Computed values

Ti4N3 (R-3m) | MACE-MPA-0 (machine-learned potential) | V/N 10.7 Å3/atom
AlCuV (P4/nmm), (001)-oriented surface, 8.4 Å film | DFT (r2SCAN) | nearest-neighbor distance averaged over all atoms 2.469 Å | slab thickness between the outermost nuclei 6.809 Å | minimum nearest-neighbour distance 2.442 Å
ilmenite CdSnO3 (R-3), Ca substituting for Cd, 1 in 8 | RS-DDH+SOC | theoretical maximum bandgap in the neighbourhood of the Fermi energy 3.532 eV | theoretical energy gap between occupied and unoccupied states 3.532 eV; vs experiment: undoped CdSnO3 (ilmenite, R-3): band gap = 3.07 eV
SrAl2Ge2O8 (P-3), (10-11) surface, 11.9 Å film | hybrid DFT (HSE06) | surface energy per unit area 1.15 J/m^2
Sn5As4P (I4/mmm), (100) surface, 4.0 Å film | HISS | WF 5.45 eV
SnIn2Pd2RhY3 (Cm), neutral Sn-on-In antisite defect, 27-atom cell, from the pure elements | DFT (LDA) (remark: doubtful: it includes the strain energy of another functional's geometry) | formation energy E_f -0.51 eV
Ir2CoNiAl4 (P4/mmm), Au substituting for Ni, 1 in 4 | DFT-PBEsol | substitution energy E_sub 0.91 eV
Ni2CoIrSc4 (R-3m), (11-20)-oriented surface, 8.9 Å film | DFT (r2SCAN) | surface energy per unit area 1.63 J/m^2
Pt4Ag (R-3m), (10-11) surface, 9.5 Å film | DFT (r2SCAN) | surface energy per unit area 1.78 J/m^2
pyrochlore Ir2In2O7 | DFT-PBEsol | enthalpy of formation -1.20 eV atom⁻¹
Fe4ScAs2 (P4_2/mnm) | hybrid DFT (HSE06) | electronic DOS in a window of about ±0.4 eV centered on the Fermi energy 0.293 states/eV per atom | degree of spin polarisation around EF -55.37 % | largest atomic spin magnetic moment 2.824 μ_B
SnMgCa2BaSiO8 (P3) | hybrid DFT (HSE06) | enthalpy of formation -2.70 eV atom⁻¹
Al5Cu3NiCo (P4mm), (110)-oriented surface, 6.2 Å film | PBEsol+DMFT | highest long-lived on-site d-electron moment in the paramagnetic (PM) phase 0.466 μ_B | largest instantaneous d-electron local moment 1.421 μ_B | mass enhancement factor 1.437
CuAuYMg (F-43m), (110)-oriented surface, 7.1 Å film | DFT (r2SCAN) | WF 3.30 eV
PdRh5 (P4/mmm), (110)-oriented surface, 3.8 Å film | hybrid DFT (HSE06) | WF 5.06 eV
Ru2Ba3NaO9 (P6_3/mmc), Mn on the Ru site, 1 in 4 | DFT (r2SCAN) (remark: not the ground state) | theoretical maximum bandgap in the neighbourhood of the Fermi energy 0.536 eV | theoretical energy gap between occupied and unoccupied states 0.000 eV
ZnNiPd2Sc4 (R-3m), (11-20)-oriented surface, 9.2 Å film | hybrid DFT (HSE06) | electronic DOS in a window of about ±0.2 eV centered on the Fermi energy 0.661 states/eV per atom
Al3Rh2Ir (P4/mmm), neutral Ir-on-Al antisite defect (next to 8 Rh), 24-atom cell, from the pure elements | DFT-PBEsol | formation energy E_f 3.69 eV
Zn2Cu2Sr3As4 (P-3m1), Hg on the Cu site, 1 in 6 | DFT (LDA) | electronic DOS in a window of about ±0.4 eV centered on the Fermi energy 0.155 states/eV per atom
Ta2NbMo3 (P4/mmm), (110) surface, 9.0 Å film | HISS | electronic DOS in a window of about ±0.2 eV centered on the Fermi energy 0.645 states/eV per atom
Al6CuIrTi (P4mm), neutral Al vacancy (next to 6 Al, 2 Cu and 2 Ir), 36-atom cell | DFT-PBEsol | electronic DOS in a window of about ±0.4 eV centered on the Fermi energy 0.479 states/eV per atom
ZnIn2 (Fm-3m), Hg substituting for In, 1 in 16 | optPBE-vdW (remark: doubtful: it includes the strain energy of another functional's geometry) | substitution energy E_sub 0.08 eV
Pt3Ti2S5Se5 (P3m1), neutral S vacancy (site 2 of 5), 45-atom cell | HSE06+D3(BJ) (remark: doubtful: the average over energy may be far from the value at the Fermi level itself, and can even change the other way) | electronic DOS in a window of about ±0.4 eV centered on the Fermi energy 0.174 states/eV per atom
Sn3Ru2Ti3 (P-62m), (10-10)-oriented surface, 6.3 Å film | DFT (r2SCAN) | surface energy per unit area 1.77 J/m^2
CuGe2P3 (Cc), neutral P vacancy (site 1 of 3), 36-atom cell, from the pure elements | DFT-PBEsol | formation energy E_f 1.42 eV
Cs4SeSO6 (P3m1) | DFT (r2SCAN) | me* 1.49 m₀
ThSi2-type YSi2 (I4_1/amd), La on the Y site, 1 in 10 | PET-OMAD-S (machine-learned potential) | substitution energy E_sub 0.07 eV
AuLaS2 (Pmma), (001)-oriented surface, 5.8 Å film | r2SCAN+rVV10+SOC | ionization potential 4.38 eV
SrPS4 (P-1), (110)-oriented surface, 10.8 Å film | DFT-PBEsol | ionization potential 6.04 eV
Mg8La (I4/mmm), (110) surface, 6.8 Å film | hybrid DFT (HSE06) | WF 3.39 eV
B3N2P (I-4m2), (100)-oriented surface, 5.5 Å film | DFT-PBEsol | WF 4.39 eV
AuV5 (P2/m) | hybrid DFT (HSE06) | theoretical bandgap 0.00 eV